DFT results

breaking of the Ga–O bond in the [Ga(OH)3-OSi(OH)3]⁻ cluster model of gallium silicate by aqueous HF2⁻, 3 additional explicit water molecules, 1 M etchant, pathway in which the metal first binds the incoming group
functional: LC-ωPBE-D3(BJ)/SMD//B3LYP-D4
remark: this method missed its lab check; continuum solvation is poor at so high a charge; includes the metal's uptake of water; the metal may hold too few waters; forms with a further bridge, which can be much lower, were left out
relative Gibbs energy of the pre-reactive complex (25 °C, separated reactants as zero): 2.6 kJ mol⁻¹
ΔG_TS1 referenced to the separate reactants (Ga–F bond making and H transfer, T = 25 °C): 22.4 kJ mol⁻¹
G(first intermediate) − G(separated reactants) at 25 °C (intermediate with the bond intact and a new non-water group on the metal): -1.0 kJ mol⁻¹
Gibbs free energy of TS2 (Ga–F bond formation) relative to the separated reactants at 25 °C: 11.7 kJ mol⁻¹
ΔG of the second intermediate vs. separated reactants (bond intact, new ligand other than H2O on the metal, 25 °C): 4.0 kJ mol⁻¹
G_rel of the 3rd TS (Ga-O bond-breaking step, T = 25 °C, zero at isolated reactants): 43.8 kJ mol⁻¹

cleavage of the Si–Si bond in the Si cluster model Si(SiH3)F2-SiH3 by H3PO4 in water, 3 extra explicit H2O, [etchant] = 1 M, associative pathway
functional: r²SCAN-D4/SMD//B3LYP-D4
remark: this method missed its lab check
relative Gibbs energy of the pre-reactive complex (25 °C, separated reactants as zero): 21.2 kJ mol⁻¹
Gibbs energy of the addition intermediate at 25 °C measured from the isolated reactants: 27.8 kJ mol⁻¹
Gibbs energy at 25 °C of the second activated complex (Si–Si bond scission and 2 hydrogen transfers) taking the separated reactants as zero: 84.1 kJ mol⁻¹
Gibbs energy ΔG of the post-reactive complex relative to the reactants at infinite separation (25 °C): -87.5 kJ mol⁻¹

aqueous-phase oxidation by peroxyacetic acid of the Si-Si bond in silicon modeled as a SiH2(OH)-SiH2SiH3 cluster, stepwise oxidation mechanism, 3 additional explicit waters, etchant concentration 1 mol/L
functional: r²SCAN-D4/SMD//B3LYP-D4
remark: this method missed its lab check
relative Gibbs energy of the pre-reactive complex (25 °C, separated reactants as zero): 16.3 kJ mol⁻¹
relative Gibbs free energy of TS1 (Si-O bond forming and 3 H transfers, 25 °C, separated reactants set to zero): 58.9 kJ mol⁻¹
Gibbs energy of the addition intermediate at 25 °C measured from the isolated reactants: 60.3 kJ mol⁻¹
Gibbs free energy of TS2 (Si–O bond formation, Si–Si and O–O bond cleavage) relative to the separated reactants at 25 °C: 44.9 kJ mol⁻¹
Gibbs energy ΔG of the post-reactive complex relative to the reactants at infinite separation (25 °C): -497.3 kJ mol⁻¹

the aqueous cleavage of the Si-N bond of Si(NHSiH3)2F-NHSiH3 (a cluster model of silicon nitride) by H3PO4, 3 further explicit waters, etchant at 1 mol/L, associative path
functional: LC-ωPBE-D3(BJ)/SMD//B3LYP-D4
remark: this method missed its lab check
relative Gibbs energy of the pre-reactive complex (25 °C, separated reactants as zero): 27.7 kJ mol⁻¹
Gibbs free energy of the first transition state (Si-O bond formation) relative to the separated reactants at 25 °C: 41.3 kJ mol⁻¹
relative Gibbs energy of intermediate 1 (adduct, 25 °C, separated reactants = 0): 27.7 kJ mol⁻¹
Gibbs energy ΔG of transition state 2 (transfer of hydrogen) relative to the infinitely separated reactants at 25 °C: 33.8 kJ mol⁻¹
Gibbs free energy change from the separated reactants to the second intermediate, an adduct, at 25 °C: 4.9 kJ mol⁻¹
relative free energy ΔG of the adduct INT3 at 25 °C with the separated reactants as reference: -7.1 kJ mol⁻¹

aqueous oxidation of the Si-C bond of Si(OH)3-CH2SiH3 (a cluster model of SiC or SiCO) by H2O2, stepwise oxidation mechanism, 3 additional explicit waters, etchant concentration 1 mol/L
functional: r²SCAN-D4/SMD//B3LYP-D4
remark: this method missed its lab check
relative Gibbs energy of the pre-reactive complex (25 °C, separated reactants as zero): 11.0 kJ mol⁻¹
Gibbs energy of the addition intermediate at 25 °C measured from the isolated reactants: 83.7 kJ mol⁻¹
Gibbs energy of the second transition state relative to the separated reactants (C-O forms, Si-C breaks, O-O breaks and H transfer, 25 °C): 115.0 kJ/mol
Gibbs energy ΔG of the post-reactive complex relative to the reactants at infinite separation (25 °C): -299.4 kJ mol⁻¹

nucleophilic cleavage of the Ge–H bond in GeH(GeH3)2–H (a cluster model for Ge) by the F⁻ anion in aqueous media, direct mechanism with no adduct intermediate, 3 additional explicit waters, etchant concentration 1 mol/L
functional: ωB97M-V/C-PCM//B3LYP-D4
remark: this method missed its lab check
relative Gibbs energy of the pre-reactive complex (25 °C, separated reactants as zero): 46.1 kJ mol⁻¹
ΔG(separated reactants → TS) at 25 °C for Ge–H rupture accompanied by Ge–F formation and H transfer: 174.4 kJ mol⁻¹
Gibbs energy ΔG of the post-reactive complex relative to the reactants at infinite separation (25 °C): 52.4 kJ mol⁻¹

breaking of the Si-N bond in a cluster model of SiCN, Si(NH2)3-N(CH3)SiH3, by HF with H3O⁺ participation in the aqueous phase, 1 M pre-complexed etchant, +3 explicit H2O, associative route
functional: LC-ωPBE-D3(BJ)/SMD//B3LYP-D4
remark: this method missed its lab check
relative Gibbs energy of the pre-reactive complex (25 °C, separated reactants as zero): -44.9 kJ mol⁻¹
Gibbs free energy of the first transition state (Si-F bond formation) relative to the separated reactants at 25 °C: -26.1 kJ mol⁻¹
relative Gibbs energy of intermediate 1 (adduct, 25 °C, separated reactants = 0): -104.1 kJ mol⁻¹
Gibbs free energy of TS2 (Si–O bond formation) relative to the separated reactants at 25 °C: -72.8 kJ mol⁻¹
Gibbs free energy change from the separated reactants to the second intermediate, an adduct, at 25 °C: -88.5 kJ mol⁻¹
G(TS3, 2 H transfers) − ΣG(isolated reactants) at 25 °C: -79.2 kJ mol⁻¹

aqueous oxidation of the Si-Si bond of SiF2-Si on an edge of a ten-atom cage cut from silicon and capped with H, as on a (100) face (a cluster model of silicon) by peracetic acid, stepwise oxidation mechanism, 3 additional explicit waters, etchant concentration 1 mol/L
functional: PBE0-D3(BJ)/SMD//B3LYP-D4
remark: this method missed its lab check
relative Gibbs energy of the pre-reactive complex (25 °C, separated reactants as zero): 19.8 kJ mol⁻¹
ΔG_TS1 referenced to the separate reactants (Si–O bond making and H transfer, T = 25 °C): 40.9 kJ mol⁻¹
Gibbs energy of the addition intermediate at 25 °C measured from the isolated reactants: 34.7 kJ mol⁻¹
ΔG(TS2) vs. separated reactants (Si–O formation, Si–Si and O–O scission, H transfer, 25 °C): 45.8 kJ mol⁻¹
Gibbs energy ΔG of the post-reactive complex relative to the reactants at infinite separation (25 °C): -478.0 kJ mol⁻¹